monoclinic CuCdAlTe3 in Cm / HSE06+D3 / average volume per atom 28.5 Å³ per atom